ZnCd3O4 (P-43m) (+2.25% uniaxial strain along [001]) was studied in PBEsol+D3, where its energy relative to the unstrained cell equals 0.345 meV/atom and its uniaxial stress, positive in tension equals 0.464 GPa.
ScInN2 (C2/m) (+0.75% biaxial strain in the (001) plane) was studied in LDA, where its energy relative to the unstrained cell equals 1.611 meV/atom and its mean in-plane stress, positive in tension equals 3.186 GPa.